gas-phase protolysis WH2Cp2 + HI → WHCp2I + H2
functional: transition-state theory with Eckart tunneling on ωB97M-V//ωB97X-D3(BJ)
remark: this method missed its lab check on rates
common logarithm of the high-pressure limiting rate coefficient in cm³ molecule⁻¹ s⁻¹ at 100 °C: -25.3
common logarithm of the high-pressure limiting rate coefficient in cm³ molecule⁻¹ s⁻¹ at 200 °C: -22.7
common logarithm of the high-pressure limiting rate coefficient in cm³ molecule⁻¹ s⁻¹ at 300 °C: -20.9
common logarithm of the high-pressure limiting rate coefficient in cm³ molecule⁻¹ s⁻¹ at 400 °C: -19.7

reaction Rh(MeCp)(chd)* + O* → Rh(chd)* + cyclo[C(CH3)(O)CHCHCHCH]* on Rh(211), chd: 1,3-cyclohexadiene
functional: rev-vdW-DF2
remark: this method puts whole depositions too far uphill
reaction energy with each species adsorbed separately: -1.09 eV

zinc-blende BP (space group F-43m), interstitial Cr, neutral, 1e20 defects/cm³
functional: r2SCAN + T-matrix and Boltzmann transport
remark: this method missed its lab check
lattice contribution to the thermal conductivity at 200 K: 283 W/m-K
lattice contribution to the thermal conductivity at 400 K: 133 W/m-K
lattice contribution to the thermal conductivity at 600 K: 96.3 W/m-K

α-cristobalite SiO2(101) with 4.9 single silanols per nm², reaction O-H* + SiH3(NiPr2) → O-SiH3* + HNiPr2 (first ligand exchange), 1.63 nm² cell
functional: RPBE//r2SCAN+rVV10
remark: r2SCAN+rVV10 missed its lab check on barriers
activation energy from the adsorbed state: 0.46 eV
relative energy of the transition state (zero = separated reactants): 0.74 eV
reverse barrier from the adsorbed products: 0.81 eV
overall energy barrier including desorption (largest rise from any state to a later one): 0.74 eV

Co2Si-type Pd2Sn, DFT-r2SCAN optimised structure, b0 < a0 < c0
functional: HSE06 + Boltzmann transport with a constant mean free path
remark: not checked against measurements
three-axis-averaged transverse orbital Δρ/ρ(0) at Bℓ = 100 T nm (ℓ the mean free path): 2.0 %
three-axis-averaged transverse orbital Δρ/ρ(0) at Bℓ = 1000 T nm (ℓ the mean free path): 37 %
orbital Δρ/ρ (B ∥ I, three-axis average, Bℓ = 100 T nm): 1.5 %
orbital Δρ/ρ (B ∥ I, three-axis average, Bℓ = 1000 T nm): 25 %

wurtzite ZnO (space group P6_3mc, No. 186), In replacing Zn (In_Zn), charge state +1
functional: PBEsol
on-site spring constant k_min of indium in the most compliant direction: 16.2 eV/Å²
In self-force constant in the principal direction of intermediate stiffness: 18.5 eV/Å²
on-site force constant of In along the stiffest direction: 18.5 eV/Å²

a-InGaZnO4, O atom (neighbours Ga at 1.81 Å (which has 4 O), Zn at 1.96 Å (4 O), In at 2.00 Å (4 O); 2.56 Å from the defect) at an O vacancy (charge +2; the missing O was bonded to 2 In and 1 Zn; nearest metals In at 2.0 Å, In at 2.1 Å, Zn at 2.8 Å, Zn at 3.5 Å and Ga at 3.6 Å), broadening width 1 eV, energies corrected to reproduce the experimental peak in ZnO
functional: r2SCAN with half a core hole
remark: such values missed their lab check; a learned potential made the glass; includes a lasting rearrangement of the glass
O K-edge XANES onset energy at σ = 0.25 Mb: 531.01 eV
O K-edge XAS intensity-weighted average energy (IWAE, 528–548 eV): 539.00 eV
oxygen K-edge absorption peak energy (1st of 4 peaks): 531.9 eV
O K-edge XAS peak position (peak 2 of 4): 536.8 eV
energy position of peak 3 of 4 in the O K-edge absorption spectrum: 539.4 eV
O K-edge XAS peak position (4th of 4 peaks): 544.6 eV

Y-doped tetragonal (P42/nmc) ZrO2 with Y on 6.25% of cation sites and compensating vacancies on 1.56% of O sites, on a (111) polar-phase template at -2% epitaxial strain, in its own energetically favored orientation, one Zr30Y2O63 quasirandom configuration
functional: LDA
remark: not checked against measurements
shortest lattice parameter of the pseudocubic cell: 5.020 angstrom
intermediate pseudocubic lattice parameter: 5.031 angstrom
longest pseudocubic axis: 5.096 angstrom